Calculated properties

rev-vdW-DF2 gives the reaction CHN(CH)CH2CH2N* → CHN(CH)CH2CHN* + H* on Co/Si-terminated CoSi2(110) a C-H distance in the transition state (breaking bond) of 1.77 Å, a magnitude of the transition state's imaginary frequency (rigid slab) of 570 cm-1, a net Bader charge on the adsorbate in the transition state of -2.56 e and a zero-point correction to the forward barrier of -0.19 eV.
rev-vdW-DF2 gives the reaction Mo(CH2CHCH2)Cp(CO)2* → Mo(CH2CCH2)Cp(CO)2* + H* on Mo(321) precovered with 10.8 NH per nm² (1.67 nm² cell) a C-H distance in the transition state (breaking bond) of 1.62 Å, a magnitude of the transition state's imaginary frequency (rigid slab) of 1017 cm-1, a net Bader charge on the adsorbate in the transition state of -0.47 e and a zero-point correction to the forward barrier of -0.17 eV.
rev-vdW-DF2 gives the reaction Ni(Cp)* → Ni(cyclo[CCHCHCHCH])* + H* on Al-terminated Ni2Al3(10-11) a C-H distance in the transition state (breaking bond) of 1.58 Å, a magnitude of the transition state's imaginary frequency (rigid slab) of 1382 cm-1, a net Bader charge on the adsorbate in the transition state of -2.49 e and a zero-point correction to the forward barrier of -0.21 eV.
rev-vdW-DF2 gives the reaction CH2CH2CO* + O* → CHCH2CO* + OH* on Ir(100) a C-H distance in the transition state (breaking bond) of 1.39 Å, a H-O distance in the transition state (forming bond) of 1.23 Å, a magnitude of the transition state's imaginary frequency (rigid slab) of 1419 cm-1, a net Bader charge on the adsorbate in the transition state of -1.05 e and a zero-point correction to the forward barrier of -0.20 eV.
rev-vdW-DF2 gives the decomposition of CH3CH2I* to CH2CH2I* + H* over Ru(0001) in the presence of coadsorbed cyclopentadienyl (Cp) at 1.9 nm⁻² (1.59 nm² cell) (remark: the saddle is mainly another motion than the bond's breaking; a reactant or product has no intact minimum; further bonds break past the saddle) a C-H distance in the transition state (breaking bond) of 1.16 Å, a magnitude of the transition state's imaginary frequency (rigid slab) of 85 cm-1, a net Bader charge on the adsorbate in the transition state of -0.12 e and a zero-point correction to the forward barrier of -0.08 eV.
rev-vdW-DF2 predicts that the reaction Ni(dmap)2* → Ni(CH3N(CH3)CH2C(CH3)O)(dmap)* + H* on Ni/Si-terminated NiSi(111) precovered with 5.2 Cl per nm² (1.54 nm² cell, dmap: 1-dimethylamino-2-propoxide) (remark: the layer rearranges into a higher form than its reference, and a lower one may exist; the search may have missed a lower arrangement of the layer) has a C-H distance in the transition state (breaking bond) of 1.61 Å, a magnitude of the transition state's imaginary frequency (rigid slab) of 508 cm-1, a net Bader charge on the adsorbate in the transition state of -1.11 e and a zero-point correction to the forward barrier of -0.21 eV.
rev-vdW-DF2 predicts that the reaction CHCHCCHCHCHCCH* + O* → CHCHCCHCHCHCC* + OH* on Rh(100) has a C-H distance in the transition state (breaking bond) of 1.37 Å, a H-O distance in the transition state (forming bond) of 1.36 Å, a magnitude of the transition state's imaginary frequency (rigid slab) of 1690 cm-1, a net Bader charge on the adsorbate in the transition state of -1.40 e and a zero-point correction to the forward barrier of -0.13 eV.
rev-vdW-DF2 predicts that the surface reaction CHCCHCC_ads → CHCCCC_ads + H_ads on RuAl(110), Al/Ru termination has a C-H distance in the transition state (breaking bond) of 1.68 Å, a magnitude of the transition state's imaginary frequency (rigid slab) of 1015 cm-1, a net Bader charge on the adsorbate in the transition state of -2.33 e and a zero-point correction to the forward barrier of -0.19 eV.
rev-vdW-DF2 gives the reaction TiCp2* → Ti(cyclo[CCHCHCHCH])(Cp)* + H* on Si/Ti-terminated C54-TiSi2(131) (axes a < b < c) a C-H distance in the transition state (breaking bond) of 1.61 Å, a magnitude of the transition state's imaginary frequency (rigid slab) of 820 cm-1, a net Bader charge on the adsorbate in the transition state of -0.42 e and a zero-point correction to the forward barrier of -0.16 eV.
rev-vdW-DF2 gives splitting of chemisorbed CH3C(CH2)NC(CH3)NCH(CH2)CH2 into adsorbed CH2CH(CH2)NC(CH3)NC(CH2)CH2 and a hydrogen adatom on Al-terminated NiAl(100) a C-H distance in the transition state (breaking bond) of 1.43 Å, a magnitude of the transition state's imaginary frequency (rigid slab) of 927 cm-1, a net Bader charge on the adsorbate in the transition state of -3.32 e and a zero-point correction to the forward barrier of -0.15 eV.
rev-vdW-DF2 predicts that Ti(CH3)Cl3(a) → Ti(CH2)Cl3(a) + H(a) on Al-terminated Al3Ti(110) predosed to a coverage of 10.0 Cl atoms/nm² (1.4 nm² cell) (remark: the layer has a lower arrangement that the search missed; the surface itself rearranges; the layer rearranges into a higher form than its reference, and a lower one may exist; may include a further rebuilding of the surface; a lower path may have been missed) has a C-H distance in the transition state (breaking bond) of 1.53 Å, a magnitude of the transition state's imaginary frequency (rigid slab) of 1280 cm-1, a net Bader charge on the adsorbate in the transition state of -0.85 e and a zero-point correction to the forward barrier of -0.12 eV.
rev-vdW-DF2 gives the reaction CH2CHC* → CHCHC* + H* on Si-terminated Mo5Si3(110) a C-H distance in the transition state (breaking bond) of 1.83 Å, a magnitude of the transition state's imaginary frequency (rigid slab) of 875 cm-1, a net Bader charge on the adsorbate in the transition state of -2.08 e and a zero-point correction to the forward barrier of -0.17 eV.
rev-vdW-DF2 gives CH3CHCH2N(CH3)CH3* → CH3N(CH3)CH2CHCH2* + H* on Al/Cu-terminated θ-CuAl2(101) a C-H distance in the transition state (breaking bond) of 1.77 Å, a magnitude of the transition state's imaginary frequency (rigid slab) of 499 cm-1, a net Bader charge on the adsorbate in the transition state of -0.91 e and a zero-point correction to the forward barrier of -0.17 eV.
rev-vdW-DF2 predicts that cyclo[CH2CH2CH2CH2CH2CH2CH2CH2]_ads → cyclo[CH2CH2CH2CH2CH2CH2CH2CH]_ads + H_ads at the platinum (111) surface has a C-H distance in the transition state (breaking bond) of 1.66 Å, a magnitude of the transition state's imaginary frequency (rigid slab) of 820 cm-1, a net Bader charge on the adsorbate in the transition state of 0.26 e and a zero-point correction to the forward barrier of -0.12 eV.
rev-vdW-DF2 gives the reaction CH3CH2CH2CH3* → CH3CH2CH2CH2* + H* on Si-terminated HfSi(210) (axes b < c < a) a C-H distance in the transition state (breaking bond) of 1.67 Å, a magnitude of the transition state's imaginary frequency (rigid slab) of 983 cm-1, a net Bader charge on the adsorbate in the transition state of -0.56 e and a zero-point correction to the forward barrier of -0.17 eV.
rev-vdW-DF2 predicts that the reaction ScCp2Cl* → Sc(cyclo[CCHCHCHCH])CpCl* + H* on Al/Sc-terminated Al3Sc(111) precovered with 10.3 Sc per nm² (2.03 nm² cell) (remark: the surface itself rearranges) has a C-H distance in the transition state (breaking bond) of 1.33 Å, a magnitude of the transition state's imaginary frequency (rigid slab) of 245 cm-1 and a zero-point correction to the forward barrier of -0.17 eV.
rev-vdW-DF2 gives the reaction Co(iPr-dad)2* → Co(CH3CH(CH3)NCHCNCH(CH3)CH3)(iPr-dad)* + H* on Co/Si-terminated CoSi(100) precovered with 3.8 I per nm² (1.56 nm² cell, iPr-dad: 1,4-diisopropyl-1,4-diazabutadiene) (remark: the search may have missed a lower arrangement of the layer) a C-H distance in the transition state (breaking bond) of 1.65 Å, a magnitude of the transition state's imaginary frequency (rigid slab) of 785 cm-1, a net Bader charge on the adsorbate in the transition state of 0.29 e and a zero-point correction to the forward barrier of -0.18 eV.
rev-vdW-DF2 gives the reaction NiCp(NO)* → Ni(cyclo[CCHCHCHCH])(NO)* + H* on Ni-terminated δ-Ni2Si(100) (axes b < a < c) precovered with 5.7 CH3 per nm² (1.05 nm² cell) (remark: the layer rearranges into a higher form than its reference, and a lower one may exist) a C-H distance in the transition state (breaking bond) of 1.90 Å, a magnitude of the transition state's imaginary frequency (rigid slab) of 725 cm-1, a net Bader charge on the adsorbate in the transition state of -0.57 e and a zero-point correction to the forward barrier of -0.20 eV.